GeSi5 [P2/c], (001) surface plane, 12.3-Å-thick slab passivated with hydrogen by sX-LDA => calculated band gap 1.43 eV
Ta2Nb2Mn [I4/mmm], neutral Nb-site vacancy, 25-atom supercell by r2SCAN => density of states within about 0.4 eV of the Fermi level 0.826 states/eV per atom
Rb2KNbO4 [I-42m], neutral K-site vacancy, 40 atoms per supercell, pure elements as reference by HSE06 (remark: doubtful: it includes the strain energy of another functional's geometry) => defect formation energy 4.61 eV
PbHg3Te4 [P-43m], In atom occupying a Pb lattice site, 1 in every 4 substituted by LDA (remark: doubtful) => substitution energy -0.61 eV
ordered GeMgSe0.5STe0.5 [Cm] by HSE06 => density 4.406 g/cm³, mean distance to the nearest neighbour 2.570 Å, lattice constant a 13.32 Å, lattice constant b 3.892 Å, lattice constant c 6.822 Å, β of the conventional cell 98.14 °
ZrIrAs [P-6m2], (11-20) surface plane, 6.5 Å slab by PET-MAD-S 1.6 (machine-learned potential) => surface energy 1.61 J/m²
CsCuF3 [I4/mcm], (100) surface plane, 9.7 Å slab by HSE06 (remark: doubtful: it includes the strain energy of another functional's geometry) => surface energy 0.22 J/m²
HfP2S6 [Fdd2], Sn substituting for P, 1 in 8 by PBEsol => calculated widest gap near the Fermi level 1.997 eV, calculated gap between filled and empty levels 0.000 eV
MnCo4Ge6 [I-42m] by optB86b-vdW => density of states within about 0.4 eV of the Fermi level 0.429 states/eV per atom, spin polarisation near the Fermi level -18.70 %, largest spin moment on one atom 3.875 μB
ZrPt6Cu [P4/mmm], neutral Zr-site vacancy, 32 atoms per supercell, pure elements as reference by r2SCAN => defect formation energy 5.42 eV
Cs3Ag2Cl3Br2 [I4/mmm] by HSE06 => volume 38.0 Å³ per atom
Pt2Al3 [P-3m1], Ta atom occupying a Pt lattice site, 1 in every 18 substituted by r2SCAN => density of states within about 0.4 eV of the Fermi level 0.266 states/eV per atom
YPdAs [P63mc], (11-20) surface plane, 4.3 Å slab by r2SCAN => electron affinity 3.55 eV
Hf6FeTe2 [P31m], P atom occupying a Te lattice site, 1 in every 6 substituted by LDA => density of states within about 0.4 eV of the Fermi level 0.718 states/eV per atom
CoC14N2H18O5 [Pm], F atom occupying an O lattice site (site 1 of 5), 1 in every 5 substituted by LDA (remark: doubtful: the moment doesn't fit the electron count, so bands are partly filled on this k-mesh) => net spin moment of the cell 2.124 μB, largest spin moment on one atom 2.199 μB
RbK2Br3 [P1] by r2SCAN => elastic Debye temperature 154.9 K
Cu2ZnSnS4 [P-42c] by r2SCAN => lattice constant a 5.416 Å, lattice constant c 10.81 Å
VMn2As [Fm-3m], Ge atom occupying an As lattice site, 1 in every 8 substituted by PBEsol => substitution energy -0.35 eV
Y2PtTe [R-3m], (11-20) surface plane, 6.1 Å slab by r²SCAN+D3(BJ) (remark: doubtful: the gap is so narrow that the bands may be crossed or inverted) => calculated band gap 0.10 eV
Co4Pd4PtNi4 [I4/m] by PBEsol => density 11.42 g/cm³, mean distance to the nearest neighbour 2.481 Å, lattice constant a 9.329 Å, lattice constant c 3.646 Å, mean distance from Pt to its 12 nearest neighbours 2.664 Å, mean distance from Pd to its 12 nearest neighbours 2.610 Å
L12 FePd3 [Pm-3m], Rh atom occupying a Fe lattice site, 1 in every 8 substituted by PBEsol => density of states within about 0.4 eV of the Fermi level 1.055 states/eV per atom, spin polarisation near the Fermi level -43.83 %, largest spin moment on one atom 3.345 μB
W7Co6 [R-3m], (10-11) surface plane, 8.1 Å slab by PBEsol => surface energy 3.67 J/m²
monoclinic AlNbO4, Se atom occupying an O lattice site (site 1 of 4), 1 in every 32 substituted by HSE06 => calculated widest gap near the Fermi level 3.638 eV, calculated gap between filled and empty levels 3.638 eV
ordered MoS0.5Te0.75Se0.75 [Pm] by rVV10 => energy of formation -0.50 eV per atom